At the r²SCAN+U level, cubic YCu₃O₃ (Im3̄, no. 204) shows a volume of 13.2 Å^3/atom. At the r²SCAN+U level, Cu2In2O5 (Pna21) shows an enthalpy of formation of -1.43 eV per atom.